Calculated properties

Task: estimate the PBEsol result for monoclinic B<sub>3</sub>N<sub>2</sub>P (space group Cm) (uniaxial strain ∥ [010]: +2.4%, transverse dimensions constant).
Answer: mean distance to the nearest neighbour 1.643 Å, shortest distance from B to its first shell of neighbours 1.541 Å and longest distance from B to its first shell of neighbours 1.696 Å

Task: estimate the r²SCAN result for trigonal W<sub>2</sub>MoCrN<sub>4</sub> (space group P-3m1) (uniaxial strain ∥ [0001]: -3%, transverse dimensions constant) (remark: doubtful).
Answer: mean distance to the nearest neighbour 2.102 Å, shortest distance from N to its first shell of neighbours 2.060 Å and longest distance from N to its first shell of neighbours 2.195 Å

Q: What does PBE give for tetragonal CrMoO<sub>6</sub> (space group P4mm) (cell parameters taken from WMoO<sub>6</sub>) (remark: doubtful)?
A: The mean distance to the nearest neighbour is 1.750 Å and the mean distance from the Cr site to its 5 nearest neighbours is 1.800 Å.

Q: What does r²SCAN give for rhombohedral GaSc<sub>3</sub>O<sub>6</sub> (space group R3) (+2% biaxial strain in (0001), no Poisson relaxation)?
A: The mean distance to the nearest neighbour is 2.046 Å, the shortest distance from Ga to its first shell of neighbours is 1.989 Å and the longest distance from Ga to its first shell of neighbours is 2.132 Å.